{"compound": "Ga3PAsSb", "space_group": "Cm", "method": "r²SCAN", "bulk elastic modulus [GPa]": 70}
{"compound": "Ga5P4As", "space_group": "I-4", "method": "GFN1-xTB (tight binding)", "bulk elastic modulus [GPa]": 67}
{"compound": "Ta2NiAl3", "space_group": "R-3m", "method": "GGA-PBEsol", "bulk elastic modulus [GPa]": 181}
{"compound": "AlHf2Ti", "space_group": "P4/mmm", "method": "HSE", "bulk elastic modulus [GPa]": 114}
{"compound": "CaLaS2", "space_group": "P4/mmm", "method": "GGA-PBEsol", "bulk elastic modulus [GPa]": 76}
{"compound": "SrMg5", "space_group": "P6/mmm", "method": "HSE", "bulk elastic modulus [GPa]": 30}
{"compound": "Sr4Li3AgAs4", "space_group": "Imm2", "method": "PET-MAD-S 1.6 (machine-learned potential)", "bulk elastic modulus [GPa]": 45}
{"compound": "pyrite-type NiP2", "method": "PET-OMAD-S (machine-learned potential)", "bulk elastic modulus [GPa]": 165}